Simulation summary

1. monoclinic Ga2O3, carbon-germanium pair (C_O–Ge_Ga): PBE0 (remark: the host may rearrange around C_O–Ge_Ga(+7); C_O–Ge_Ga(+7) may not be converged; C_O–Ge_Ga(+5) may not be converged; the host may rearrange around C_O–Ge_Ga(+5)) (+7/+5) level relative to the valence band maximum 1.27 eV
2. Mg4TiN4 in P-1, triclinic, magnesium monovacancy, 2i Wyckoff site with reduced coordinates (0.24, 0.98, 0.09): HSE06 (0/−2) level relative to the valence band maximum 1.07 eV, (0/−2) level's depth below the conduction band minimum 1.72 eV